{"formula": "Cs3Hf12N16 (cesium hafnium nitride)", "sg": "P-6, #174", "xc": "r2SCAN+rVV10", "remark": "with most of the surface rearranged", "elongation of the equilibrium crystal shape": 1, "Wulff shape flatness": 4.23, "fraction of the Wulff shape covered by the predominant {hkl} family [%]": 70, "Wulff-averaged surface energy [J/m2]": 0.80, "formation energy at a particle size of 5 nm [eV/atom]": -1.560, "Wadell sphericity of the Wulff polyhedron": 0.64}
{"formula": "Ta3Se4 (tantalum selenide)", "sg": "P6_3/m, #176", "xc": "r2SCAN", "elongation of the equilibrium crystal shape": 1.32, "Wulff shape flatness": 1, "fraction of the Wulff shape covered by the predominant {hkl} family [%]": 47, "Wulff-averaged surface energy [J/m2]": 0.68, "formation energy at a particle size of 5 nm [eV/atom]": -0.721, "Wadell sphericity of the Wulff polyhedron": 0.93}
{"formula": "yttrium fluoride", "sg": "P-3c1, #165", "xc": "r2SCAN", "elongation of the equilibrium crystal shape": 1, "Wulff shape flatness": 1.05, "fraction of the Wulff shape covered by the predominant {hkl} family [%]": 46, "Wulff-averaged surface energy [J/m2]": 0.70, "formation energy at a particle size of 5 nm [eV/atom]": -4.392, "Wadell sphericity of the Wulff polyhedron": 0.91}
{"formula": "Cu2HgSnTe2Se2", "sg": "C2, #5", "xc": "r2SCAN+rVV10", "elongation of the equilibrium crystal shape": 1.02, "Wulff shape flatness": 1.11, "Wulff-averaged surface energy [J/m2]": 0.47, "formation energy at a particle size of 5 nm [eV/atom]": -0.135, "Wadell sphericity of the Wulff polyhedron": 0.95}
{"formula": "Sc2Ir2O7 (scandium iridium oxide)", "sg": "Fd-3m, #227", "xc": "r2SCAN", "elongation of the equilibrium crystal shape": 1, "Wulff shape flatness": 1, "Wulff-averaged surface energy [J/m2]": 1.48, "formation energy at a particle size of 5 nm [eV/atom]": -2.050}
{"formula": "MgGa2GeN4", "sg": "I-42m, #121", "xc": "r2SCAN", "elongation of the equilibrium crystal shape": 1, "Wulff shape flatness": 1, "fraction of the Wulff shape covered by the predominant {hkl} family [%]": 63, "Wulff-averaged surface energy [J/m2]": 2.02, "formation energy at a particle size of 5 nm [eV/atom]": -0.478, "Wadell sphericity of the Wulff polyhedron": 0.91}
{"formula": "CsRb3V4F12", "sg": "Im-3m", "xc": "r2SCAN+U", "elongation of the equilibrium crystal shape": 1, "Wulff shape flatness": 1, "Wulff-averaged surface energy [J/m2]": 0.57, "formation energy at a particle size of 5 nm [eV/atom]": -2.985}
{"formula": "Zn4BeS5 (zinc beryllium sulfide)", "sg": "I-4m2, #119", "xc": "r2SCAN+rVV10", "elongation of the equilibrium crystal shape": 1, "Wulff shape flatness": 1.01, "fraction of the Wulff shape covered by the predominant {hkl} family [%]": 69, "Wulff-averaged surface energy [J/m2]": 0.68, "formation energy at a particle size of 5 nm [eV/atom]": -0.901, "Wadell sphericity of the Wulff polyhedron": 0.90}
{"formula": "Cs2K2Mg3F10 (cesium potassium magnesium fluoride)", "sg": "Cmce, #64", "xc": "r2SCAN+rVV10", "elongation of the equilibrium crystal shape": 1.29, "Wulff shape flatness": 1.34, "fraction of the Wulff shape covered by the predominant {hkl} family [%]": 38, "Wulff-averaged surface energy [J/m2]": 0.45, "formation energy at a particle size of 5 nm [eV/atom]": -3.422, "Wadell sphericity of the Wulff polyhedron": 0.88}
{"formula": "CeZr3C2N2", "sg": "P6_3mc, #186", "xc": "r2SCAN", "elongation of the equilibrium crystal shape": 1.17, "Wulff shape flatness": 1, "fraction of the Wulff shape covered by the predominant {hkl} family [%]": 47, "Wulff-averaged surface energy [J/m2]": 1.99, "formation energy at a particle size of 5 nm [eV/atom]": -1.179, "Wadell sphericity of the Wulff polyhedron": 0.94}
{"formula": "Zr3Si3TeSe2", "sg": "P4/nmm, #129", "xc": "r2SCAN+rVV10", "elongation of the equilibrium crystal shape": 1, "Wulff shape flatness": 6.01, "fraction of the Wulff shape covered by the predominant {hkl} family [%]": 74, "Wulff-averaged surface energy [J/m2]": 0.53, "formation energy at a particle size of 5 nm [eV/atom]": -0.988, "Wadell sphericity of the Wulff polyhedron": 0.57}
{"formula": "yttrium disilicide", "sg": "P6/mmm, #191", "xc": "r2SCAN+rVV10", "elongation of the equilibrium crystal shape": 1.09, "Wulff shape flatness": 1, "Wulff-averaged surface energy [J/m2]": 0.80, "formation energy at a particle size of 5 nm [eV/atom]": -0.456, "Wadell sphericity of the Wulff polyhedron": 0.94, "proportion of the equilibrium crystal habit covered by {0001} faces [%]": 0.0}
{"formula": "K2Ba5Mg4Mn8As12", "sg": "P-3m1, #164", "xc": "r2SCAN+rVV10", "elongation of the equilibrium crystal shape": 1, "fraction of the Wulff shape covered by the predominant {hkl} family [%]": 63}
{"formula": "LaFe9Si4 (lanthanum iron silicide)", "sg": "I4/mcm, #140", "xc": "r2SCAN", "elongation of the equilibrium crystal shape": 1, "Wulff shape flatness": 1.04, "Wulff-averaged surface energy [J/m2]": 1.94, "formation energy at a particle size of 5 nm [eV/atom]": -0.087, "Wadell sphericity of the Wulff polyhedron": 0.99}
{"formula": "Cu6MgO8 (copper magnesium oxide)", "sg": "Fm-3m, #225", "xc": "r2SCAN", "elongation of the equilibrium crystal shape": 1, "Wulff shape flatness": 1, "Wulff-averaged surface energy [J/m2]": 0.79, "formation energy at a particle size of 5 nm [eV/atom]": -0.916}
{"formula": "GeSiO4", "sg": "P3_121, #152", "xc": "r2SCAN", "remark": "with most of the surface rearranged", "elongation of the equilibrium crystal shape": 1, "Wulff shape flatness": 1.1, "Wulff-averaged surface energy [J/m2]": 1.02, "formation energy at a particle size of 5 nm [eV/atom]": -2.255}